First-principles data

## monoclinic HfO2 (P21/c, monoclinic), Fe_i defect, charge 0, spin 1, about C1 symmetry, nucleus: O with 3 Hf at 2.06 to 2.18 Å, 2.52 Å from the atom with the most spin
HSE06 results
net p-electron spin within the atom's projector augmented-wave sphere: 0.018 electrons

## α-quartz SiO2 (P3221), C on Si's site next to a vacancy of O, charge -1, spin 1/2, about C1 symmetry, nucleus: O with 1 C at 1.35 Å and 1 Si at 1.69 Å, 1.35 Å from the atom with the most spin
HSE06 results
net p-electron spin within the atom's projector augmented-wave sphere: 0.068 electrons